Q: What does rev-vdW-DF2 give for SiI3CH3(ads) → SiI2CH3(ads) + I(ads) on Si-terminated Mo3Si(110) (remark: this method missed its lab check)?
A: The intrinsic activation energy of the surface step, from the adsorbed reactant is 0.21 eV and the transition-state energy relative to the gas-phase reactant is -1.96 eV.

Task: estimate the r²SCAN+rVV10//rev-vdW-DF2 result for the reaction AlHCl2* → AlHCl* + Cl* on Rh(111) (remark: the same calculation in rev-vdW-DF2 missed its lab check; the slab's lower magnetic state isn't used).
Answer: intrinsic activation energy of the surface step, from the adsorbed reactant 0.15 eV and transition-state energy relative to the gas-phase reactant -3.16 eV

Q: What does optB88-vdW//rev-vdW-DF2 give for AlH(CH3)Cl(ads) → AlH(CH3)(ads) + Cl(ads) on Al-terminated RuAl(100) (remark: the same calculation in rev-vdW-DF2 missed its lab check)?
A: The intrinsic activation energy of the surface step, from the adsorbed reactant is 0.59 eV and the transition-state energy relative to the gas-phase reactant is -1.70 eV.

Task: estimate the rev-vdW-DF2 result for scission of surface-bound Ir(C2H4)2 into surface-bound Ir(C2H4) and C2H4 on Ir(111) (remark: this method missed its lab check).
Answer: intrinsic activation energy of the surface step, from the adsorbed reactant 0.26 eV

Q: What does optB88-vdW//rev-vdW-DF2 give for HI* → H* + I* on O-precovered Mo(110) (10.7 O/nm²) (surface cell area 1.12 nm²) (remark: the same calculation in rev-vdW-DF2 missed its lab check on clean surfaces' barriers; the layer has a lower arrangement that the search missed; the saddle is mainly another motion than the bond's breaking)?
A: The intrinsic activation energy of the surface step, from the adsorbed reactant is 0.31 eV.

Q: What does RPBE//rev-vdW-DF2 give for CH3N(CH2)CH3(ads) → CH3N(CH2)CH2(ads) + H(ads) on the Pt(111) surface?
A: The intrinsic activation energy of the surface step, from the adsorbed reactant is 0.58 eV.

Q: What does RPBE//rev-vdW-DF2 give for the formation of Al(N(CH3)3)* and H* from AlH(N(CH3)3)* on the NiAl(110) surface terminated by Al and Ni atoms?
A: The intrinsic activation energy of the surface step, from the adsorbed reactant is 0.29 eV.

Q: What does r²SCAN+rVV10//rev-vdW-DF2 give for the elementary step Rh(C2H5)(CO)2* → Rh(CO)2* + C2H5* on RhAl(110) with mixed Al/Rh termination (remark: the same calculation in rev-vdW-DF2 missed its lab check)?
A: The intrinsic activation energy of the surface step, from the adsorbed reactant is 0.69 eV.

Task: estimate the rev-vdW-DF2 result for CH3CH2CH(ads) → CH3CH2C(ads) + H(ads) on the Ru(0001) surface (remark: this method missed its lab check).
Answer: intrinsic activation energy of the surface step, from the adsorbed reactant 0.01 eV

Task: estimate the r²SCAN+rVV10//rev-vdW-DF2 result for the reaction SiHI2* → SiI2* + H* on Si-terminated NiSi2(111) (remark: the same calculation in rev-vdW-DF2 missed its lab check; a reactant or product has no intact minimum).
Answer: intrinsic activation energy of the surface step, from the adsorbed reactant 0.79 eV

Q: What does optB88-vdW//rev-vdW-DF2 give for the reaction Ti(N(CH3)2)N* → Ti(N(CH3)2)* + N* on N/Ti-terminated TiN(100) (remark: the same calculation in rev-vdW-DF2 missed its lab check)?
A: The intrinsic activation energy of the surface step, from the adsorbed reactant is 3.30 eV.

Task: estimate the rev-vdW-DF2 result for AlH3I(ads) → AlH3(ads) + I(ads) on the Cu(111) surface (remark: this method missed its lab check; a bond is so stretched that an adsorbate may be little more than its pieces).
Answer: intrinsic activation energy of the surface step, from the adsorbed reactant 0.13 eV

Q: What does r²SCAN+rVV10//rev-vdW-DF2 give for the reaction SiHN(C(CH3)(NCH(CH3)2))(CH(CH3)2)* → iPr-amd* + SiH* on Ni/Si-terminated NiSi(010) (axes b < a < c) (iPr-amd: N,N'-diisopropylacetamidinate) (remark: the same calculation in rev-vdW-DF2 missed its lab check)?
A: The intrinsic activation energy of the surface step, from the adsorbed reactant is 0.23 eV.

Task: estimate the rev-vdW-DF2 result for the reaction Ta(CH3O)2* → Ta(CH3O)* + CH3O* on Al-terminated Al3Ta(110) (remark: this method missed its lab check; the saddle has no imaginary mode on a rigid slab; an earlier saddle may be higher).
Answer: intrinsic activation energy of the surface step, from the adsorbed reactant 0.65 eV

Task: estimate the RPBE//rev-vdW-DF2 result for the elementary step Al(CH3)3Cl* → Al(CH3)2Cl* + CH3* on Al3Sc(111) with mixed Al/Sc termination (remark: an adsorbate has partly split).
Answer: intrinsic activation energy of the surface step, from the adsorbed reactant 0.58 eV

Task: estimate the RPBE//rev-vdW-DF2 result for CH2OH* → CHOH* + H* on Al/Ir-terminated IrAl(110).
Answer: intrinsic activation energy of the surface step, from the adsorbed reactant 0.68 eV

Q: What does r²SCAN+rVV10//rev-vdW-DF2 give for the reaction SiF3CH3* → CH3* + SiF3* on Si-terminated C54-TiSi2(111) (remark: the same calculation in rev-vdW-DF2 missed its lab check)?
A: The intrinsic activation energy of the surface step, from the adsorbed reactant is 1.65 eV and the transition-state energy relative to the gas-phase reactant is 1.35 eV.

Task: estimate the optB88-vdW//rev-vdW-DF2 result for the reaction OH* → H* + O* on Si-terminated tetragonal MoSi2(112) precovered with 7.3 O per nm² (1.24 nm² cell) (remark: the same calculation in rev-vdW-DF2 missed its lab check on clean surfaces' barriers; the surface itself rearranges; the layer rearranges into a lower form than its reference; the layer has a lower arrangement that the search missed; counts from the reactant's rearranged layer; may include a further rebuilding of the surface).
Answer: intrinsic activation energy of the surface step, from the adsorbed reactant 0.42 eV and reverse activation barrier from the separately adsorbed products 1.62 eV

Q: What does RPBE//rev-vdW-DF2 give for CH3CCH* -> CH3CC* + H* on PtSi(011) with Si termination, in the b < a < c setting?
A: The intrinsic activation energy of the surface step, from the adsorbed reactant is 1.85 eV and the transition-state energy relative to the gas-phase reactant is 0.16 eV.

Task: estimate the rev-vdW-DF2 result for the reaction Cu(acac)2* → Cu(acac)* + acac* on Al-terminated θ-CuAl2(001) precovered with 15.9 Al per nm² (1.83 nm² cell, acac: acetylacetonate) (remark: this method missed its lab check on clean surfaces' barriers; a bond is so stretched that an adsorbate may be little more than its pieces; an adsorbed state may be short-lived; it may split as it lands; the saddle is mainly another motion than the bond's breaking).
Answer: intrinsic activation energy of the surface step, from the adsorbed reactant 0.01 eV

Q: What does rev-vdW-DF2 give for BBB* → B2* + B* on Al/Co-terminated CoAl(110) (remark: this method missed its lab check; the saddle has no imaginary mode on a rigid slab)?
A: The intrinsic activation energy of the surface step, from the adsorbed reactant is 1.13 eV.

Task: estimate the optB88-vdW//rev-vdW-DF2 result for SiI3CH3(ads) → SiI2CH3(ads) + I(ads) on Si-terminated TaSi2(10-12) (remark: the same calculation in rev-vdW-DF2 missed its lab check).
Answer: intrinsic activation energy of the surface step, from the adsorbed reactant 0.31 eV and transition-state energy relative to the gas-phase reactant -0.42 eV

Q: What does rev-vdW-DF2 give for the dissociation of Al(N(CH3)2)(CH3)* into Al(CH3)* and N(CH3)2* on Al-terminated γ-TiAl(110) (remark: this method missed its lab check)?
A: The intrinsic activation energy of the surface step, from the adsorbed reactant is 0.71 eV.

Task: estimate the optB88-vdW//rev-vdW-DF2 result for the reaction SiI* → I* + Si* on Si-terminated NbSi2(10-12) (remark: the same calculation in rev-vdW-DF2 missed its lab check; a pose with a barely broken bond is lower; the saddle is mainly another motion than the bond's breaking).
Answer: intrinsic activation energy of the surface step, from the adsorbed reactant 0.44 eV